compound; space group; system; functional; remark; result
single germanium vacancy near the boundary between SiO₂ and (110) Si₀.₇₅Ge₀.₂₅ pseudomorphically strained to silicon; -; 4.8 Å into Si₀.₇₅Ge₀.₂₅ from interface no. 1, site having 1 Ge and 3 Si atoms as bonding partners; TASK; "one site in one model; a nearby site is lower; a lower state of another sort isn't counted; the carrier is trapped on other atoms nearby; the same calculation in HSE06 missed its lab check"; ε(0/-1) − E_VBM, Si₀.₇₅Ge₀.₂₅ 0.27 eV
ordinary near-interfacial Ge-Ge bond in atomistic model 2 of GeO₂ on a Ge(001) substrate; -; 0.3 Å into the Ge from interface 1, at a site bonded to 3 Ge + 1 O, Fermi level at the VBM of Ge; HSE; "one site in one model; not checked against measurements"; "formation energy from the neutral site as built, charge +2 1.82 eV; formation energy from the neutral site as built, charge 0 0.00 eV"
SrF₂(111) facet; -; reaction Sr(py)* + pyridine(g) → Sr(py)2* (py = pyridine) at a top Sr atom (originally bonded to 7 F), 1.29 nm² slab cell; RPBE//r2SCAN+rVV10; "not checked against measurements; a state may be metastable; crowded by its periodic images"; reaction energy of the ligand uptake step 0.65 eV
the transition state of the gas-phase ligand exchange WOF4 + GeH4 → WH(O)F3 + GeH3F; -; singlet path; ωB97X-D3(BJ); -; "Ge-F distance (forming bond) 2.04 Å; Mayer bond order of the developing germanium–fluorine bond 0.39"
baddeleyite-type hafnium(IV) oxide; -; pair made of a carbon atom occupying an oxygen lattice site and a lutetium atom occupying a hafnium lattice site (C_O–Lu_Hf), charge +2, spin 1/2, on the O site with 3 Hf at a mean 2.08 Å, about C1 symmetry, nucleus: O with 1 C at 1.37 Å, 1 Hf at 2.13 Å and 1 Lu at 2.28 Å, 1.37 Å from the atom with the most spin; PBEsol on HSE06 geometries; -; "isotropic hyperfine parameter a for ¹⁷O -5.84 MHz; anisotropic part b of the ¹⁷O hyperfine interaction (A∥ = a_iso + 2b) -20.9 MHz; ¹⁷O quadrupole coupling constant -7.07 MHz; local spin population from Voronoi analysis 0.128 electrons"
wurtzite GaN; P63mc; Mn on Ga's site next to a vacancy of N, net spin 4 μB at charge +1 and 5 μB at charge 0, in a metastable form at charge +1; HISS + one-dimensional multiphonon theory with HSE06 coupling; "the carrier changes its orbital on the way; from an extrapolated curve; such values missed their lab check badly, and real capture can be far faster"; direct multiphonon hole capture cross-section at 300 K, charge state 0 4.8e-17 cm²
Ti3SiC2; P63/mmc; Fe migration by the vacancy mechanism, on Si's site, paired with a vacancy of Si; RPBE on r2SCAN geometries; "the same calculation in r2SCAN missed its lab check; a lower path may be missing; diffusion in real samples may be far faster"; diffusion activation energy at the equilibrium vacancy concentration, bulk Si reference 2.77 eV
an As vacancy near the interface of pseudomorphic Al0.25Ga0.75As on GaAs(001); -; 2.1 Å into the Al0.25Ga0.75As from interface 1, at a site bonded to 1 Al + 3 Ga; HSE; "one site in one model; a metastable level; this method missed its lab check"; "ε(+3/+2) − E_VBM, GaAs 0.03 eV; CTL (+3/+2) depth below the GaAs CBM 1.22 eV; ε(+3/+2) − E_VBM, Al₀.₂₅Ga₀.₇₅As 0.17 eV; CTL (+3/+2) depth below the Al₀.₂₅Ga₀.₇₅As CBM 1.41 eV; ε(+1/0) − E_VBM, GaAs 0.68 eV; CTL (+1/0) depth below the GaAs CBM 0.57 eV"
surface step Mo(CH₃)Cl₄* + H* → MoCl₄* + CH₄* on the (111) face of molybdenum; -; -; harmonic transition-state theory on RPBE//rev-vdW-DF2; "the path may rise further; a lower minimum lies just before the saddle; only an estimate, as no saddle converged; further bonds break past the saddle"; "log10 of the forward rate constant in s⁻¹ at 200 °C, per site at unit coverages 10.2; log10 of the forward rate constant in s⁻¹ at 300 °C, per site at unit coverages 10.7; log10 of the forward rate constant in s⁻¹ at 400 °C, per site at unit coverages 11.1"
tetragonal TiTaN₂; I4₁/amd; O at a vacancy trap on the N sublattice, O surrounded by 3 Ta, 3 Ti and 2 N; r²SCAN; "not checked against measurements; the real crystal is probably full of vacancies, unlike this ideal one"; "binding energy E_b between the vacancy and the O interstitial (zero-point vibrations omitted, positive if binding is favourable) 3.95 eV; vacancy trapping energy of interstitial oxygen with zero-point correction (positive when trapping is favorable) 4.01 eV"
monoclinic zirconium(IV) oxide; P2₁/c; beryllium atom occupying a zirconium lattice site (Be_Zr), total spin moment of 1 μB in the -1 charge state and 0 μB in the -2 charge state; HSE06 + one-dimensional multiphonon theory; "it has rearranged away from the named sites; one charge is never the lowest (negative U); the host also self-traps holes; from an extrapolated curve; near or past the s-wave limit, so it only shows fast capture; such values missed their lab check badly, and real capture can be far faster"; "direct multiphonon hole capture cross-section at 300 K, charge state -2 5.1e-13 cm²; direct multiphonon hole capture cross-section at 150 K, charge state -2 1.1e-12 cm²; direct multiphonon hole capture cross-section at 450 K, charge state -2 3.1e-13 cm²; C_p (300 K, direct multiphonon capture, defect charge q = -2 before capture) 3.3e-06 cm³/s; E_a of the hole-capture cross-section σ_p(T) around 300 K (initial charge state q = -2) -0.03 eV"
reduced-density amorphous InGaZnO₄ (ρ = 4.75 g cm⁻³); -; "O atom (bonded to 1 In and 2 Ga; 2.80 Å from the defect) at two interstitial H from a split H2 (charge 0; as one H on metal and a hydroxyl; the metals nearest to either H are Zn at 1.9 Å, In at 1.9 Å, Ga at 2.4 Å, In at 2.5 Å and Zn at 3.2 Å)"; HSE06 on r2SCAN geometries; "such values missed their lab check; a learned potential made the glass"; C_Q (e²qQ/h) of ¹⁷O 5.17 MHz